DFT results

Compound & Symmetry & Functional & Magnetic moment [μB/atom] \\
\hline
Mn$_{2}$AuGe & P4/mmm, no. 123 & r2SCAN meta-GGA & 0.00 \\
Ni3TeO6 & P-1 & r2SCAN+U & 0.00 \\